Computed values

## TiPtSi [P-62m]
DFT-r2SCAN results
cell volume per atom: 14.8 A^3/atom

## WMo3 [P2/m], -0.75% uniaxial strain along [001]
DFT-r2SCAN results
lattice parameter along the a axis: 2.748 Å
unit cell dimension b: 4.469 Å
lattice constant c: 5.198 Å
mass per unit volume: 12.46 g cm⁻³
average nearest-neighbor distance: 2.716 Å
shortest Mo nearest-neighbour distance: 2.713 Å

## ordered Al0.8Ga0.2P0.6As0.4 [Cm]
evGW0@r²SCAN results
theoretical band gap: 1.92 eV

## K3SeF [Pm-3m], on the lattice of K3TeF
WC results
theoretical band gap: 1.94 eV

## Co2WGe2 [I4/mmm]
DFT-r2SCAN results
enthalpy of formation: 0.39 eV per atom

## Cs2RuF6 [P-3m1]
DFT-PBEsol results
G_Hill: 9.32 GPa
polycrystalline Young's modulus (Hill): 24.48 GPa
elastic tensor component C11: 42.06 GPa
elastic tensor component C12: 20.08 GPa
elastic tensor component C13: 13.44 GPa
elastic tensor component C33: 26.78 GPa

## ilmenite nickel titanate, at 12 GPa
DFT-r2SCAN results
CBM effective mass: 1.88 m₀

## Hf4Co2Cu [R-3m], +2.4% uniaxial strain along [0001], other dimensions held
DFT-PBEsol results
DOS near EF (about ±0.2 eV): 0.998 states/eV per atom
strain energy per atom: 4.766 meV atom⁻¹
tension-positive uniaxial stress: 3.925 GPa

## Mg2Al2CdS6 [C2/m]
PET-OMat-S (machine-learned potential) results
cell volume per atom: 18.9 A^3/atom

## Ti4PbSn [P-6m2]
LAK results
enthalpy of formation: -0.08 eV per atom

## CoGe2 (cobalt digermanide) [P42/mnm], +1% biaxial strain in the (001) plane
AM05 results
DOS near EF (about ±0.2 eV): 0.537 states/eV per atom
strain energy per atom: 1.983 meV atom⁻¹
⟨σ∥⟩ (tension positive): 2.068 GPa

## Mg4Pt2PdIn [R-3m], on the lattice of Mg4Pt2PdAg
DFT-HSE06 results
theoretical band gap: 0.00 eV

## Cr2Pd3Pt5 [Pm], spins ferromagnetic
OFR2 results
DOS near EF (about ±0.2 eV): 1.278 states/eV per atom
spin polarization near the Fermi level: 38.93 %
maximum local spin moment: 2.930 Bohr magnetons

## PbMnWO6 [P312], spins up-up-down-down
AM05 results
maximum local spin moment: 2.599 Bohr magnetons
relative total energy (ferromagnetic start = 0): -5.641 meV per Mn atom

## Cu2HfP2 [P-3m1], -1% biaxial strain in the (0001) plane
DFT-r2SCAN results
min. optical phonon freq. at Γ (imag. as negative): 113.0 cm⁻¹

## ZrTiPd2Si4 [Pm], -1.5% biaxial strain in the (001) plane
DFT-r2SCAN results
theoretical band gap: 0.00 eV